We ran r2SCAN+U on maricite-type sodium nickel orthophosphate and found that its first-neighbor distance r(P–O) is 1.53 Å, its first-neighbor distance r(Ni–O) is 1.98 Å and its first-neighbor distance r(Na–O) is 2.24 Å. When cubic MgCr2Se4 in Fd-3m, no. 227 is calculated with r2SCAN, the first-neighbor distance r(Cr–Se) is 2.55 Å and the first-neighbor distance r(Mg–Se) is 2.55 Å. When orthorhombic Cu2ZnSiSe2S2 in Fmm2, no. 42 is calculated with r2SCAN, the first-neighbor distance r(Si–S) is 2.17 Å, the first-neighbor distance r(Cu–S) is 2.27 Å, the first-neighbor distance r(Si–Se) is 2.29 Å and the first-neighbor distance r(Zn–S) is 2.39 Å. When tetragonal Sr2CrWO6 in I4/mmm, no. 139 is calculated with r2SCAN+U, the first-neighbor distance r(W–O) is 1.90 Å, the first-neighbor distance r(Cr–O) is 1.96 Å and the first-neighbor distance r(Sr–O) is 2.77 Å. When orthorhombic TNSe in Cmcm, no. 63 is calculated with r2SCAN+rVV10, the first-neighbor distance r(Ni–Se) is 2.33 Å and the first-neighbor distance r(Ta–Se) is 2.55 Å. When monoclinic ordered In2Se2.5S0.5 in C2/m, no. 12 is calculated with r2SCAN+rVV10, the first-neighbor distance r(In–Se) is 2.63 Å and the first-neighbor distance r(In–S) is 2.79 Å. We ran r2SCAN on tetragonal Li5Pt2H9 in I4/mcm, no. 140 and found that its first-neighbor distance r(Pt–H) is 1.64 Å and its first-neighbor distance r(Li–H) is 2.12 Å. We ran r2SCAN on LaBSe3 in Pna21 and found that its first-neighbor distance r(B–Se) is 1.94 Å and its first-neighbor distance r(La–Se) is 3.05 Å. When orthorhombic K2CuVS4 in Fddd, no. 70 is calculated with r2SCAN+rVV10, the first-neighbor distance r(V–S) is 2.16 Å, the first-neighbor distance r(Cu–S) is 2.28 Å and the first-neighbor distance r(K–S) is 3.25 Å. We ran r2SCAN+rVV10 on trigonal ZnS2O6F2 in P-3, no. 147 and found that its first-neighbor distance r(S–O) is 1.45 Å, its first-neighbor distance r(S–F) is 1.56 Å and its first-neighbor distance r(Zn–O) is 2.07 Å. When monoclinic AgZnGaS3 in Cm, no. 8 is calculated with r2SCAN, the first-neighbor distance r(Ga–S) is 2.23 Å, the first-neighbor distance r(Zn–S) is 2.29 Å and the first-neighbor distance r(Ag–S) is 2.54 Å. We ran r2SCAN on Li3AuO3 in P42/mnm and found that its first-neighbor distance r(Li–O) is 1.91 Å and its first-neighbor distance r(Au–O) is 1.99 Å. We ran r2SCAN on Ruddlesden–Popper Li2SrNb2O7 in I4/mmm, no. 139 and found that its first-neighbor distance r(Nb–O) is 1.87 Å, its first-neighbor distance r(Li–O) is 2.05 Å and its first-neighbor distance r(Sr–O) is 2.75 Å. We ran r2SCAN on tetragonal Sr2InTaO6 in I4/m, no. 87 and found that its first-neighbor distance r(Ta–O) is 1.98 Å, its first-neighbor distance r(In–O) is 2.14 Å and its first-neighbor distance r(Sr–O) is 2.60 Å. When tetragonal Ag2InBSe4 in I-4, no. 82 is calculated with r2SCAN, the first-neighbor distance r(B–Se) is 2.08 Å, the first-neighbor distance r(In–Se) is 2.61 Å and the first-neighbor distance r(Ag–Se) is 2.62 Å. We ran r2SCAN+rVV10 on rhombohedral InNbO3 in R-3, no. 148 and found that its first-neighbor distance r(Nb–O) is 1.91 Å and its first-neighbor distance r(In–O) is 2.43 Å. When orthorhombic Sr3Hf2O7 in Ccce, no. 68 is calculated with r2SCAN, the first-neighbor distance r(Hf–O) is 2.07 Å and the first-neighbor distance r(Sr–O) is 2.45 Å. We ran r2SCAN on Nd3ReO7 in Cmcm and found that its first-neighbor distance r(Re–O) is 1.96 Å and its first-neighbor distance r(Nd–O) is 2.29 Å. We ran r2SCAN on tetragonal silver hexafluorotitanate in P42/mnm, no. 136 and found that its first-neighbor distance r(Ti–F) is 1.87 Å and its first-neighbor distance r(Ag–F) is 2.38 Å. When orthorhombic lanthanum tritelluride in Cmcm, no. 63 is calculated with r2SCAN+rVV10, the nearest-neighbour Te–Te distance is 3.12 Å and the first-neighbor distance r(La–Te) is 3.25 Å. We ran r2SCAN on triclinic Tb2Cu(SO4)2(TeO3)2 in P-1, no. 2 and found that its first-neighbor distance r(S–O) is 1.46 Å, its first-neighbor distance r(Te–O) is 1.89 Å, its first-neighbor distance r(Cu–O) is 1.94 Å and its first-neighbor distance r(Tb–O) is 2.29 Å. When rhombohedral SrGa2As2O7 in R32, no. 155 is calculated with r2SCAN, the first-neighbor distance r(Ga–O) is 1.76 Å, the first-neighbor distance r(As–O) is 1.79 Å and the first-neighbor distance r(Sr–O) is 2.59 Å. When aeschynite-type YCrWO6 is calculated with r2SCAN+U, the first-neighbor distance r(W–O) is 1.82 Å, the first-neighbor distance r(Cr–O) is 1.95 Å and the first-neighbor distance r(Y–O) is 2.29 Å. When Ba4FeRuO8 in Cmmm is calculated with r2SCAN+U, the first-neighbor distance r(Ru–O) is 1.96 Å, the first-neighbor distance r(Fe–O) is 2.00 Å and the first-neighbor distance r(Ba–O) is 2.70 Å. When orthorhombic KNa2GaO3 in Pnma, no. 62 is calculated with r2SCAN, the first-neighbor distance r(Ga–O) is 1.82 Å, the first-neighbor distance r(Na–O) is 2.30 Å and the first-neighbor distance r(K–O) is 2.71 Å. When YBi2O4I in P4/mmm is calculated with r2SCAN, the first-neighbor distance r(Bi–O) is 2.24 Å, the first-neighbor distance r(Y–O) is 2.39 Å and the first-neighbor distance r(Bi–I) is 3.65 Å. We ran r2SCAN on tetragonal gadolinium oxytelluride in I4/mmm, no. 139 and found that its first-neighbor distance r(Gd–O) is 2.28 Å and its first-neighbor distance r(Gd–Te) is 3.46 Å. We ran r2SCAN on monoclinic YMoN3 in P21/m, no. 11 and found that its first-neighbor distance r(Mo–N) is 1.77 Å and its first-neighbor distance r(Y–N) is 2.30 Å. We ran r2SCAN on N-phase sodium metaniobate and found that its first-neighbor distance r(Nb–O) is 1.89 Å and its first-neighbor distance r(Na–O) is 2.39 Å. We ran r2SCAN on KNaSmNbO5 in P4/nmm and found that its first-neighbor distance r(Nb–O) is 1.84 Å, its first-neighbor distance r(Na–O) is 2.27 Å, its first-neighbor distance r(Sm–O) is 2.45 Å and its first-neighbor distance r(K–O) is 2.86 Å. We ran r2SCAN+rVV10 on monoclinic bismuth(III) bromide in C2/m, no. 12 and found that its first-neighbor distance r(Bi–Br) is 2.87 Å. We ran r2SCAN+U on tetragonal Li2VF6 in P42/mnm, no. 136 and found that its first-neighbor distance r(V–F) is 1.81 Å and its first-neighbor distance r(Li–F) is 1.97 Å.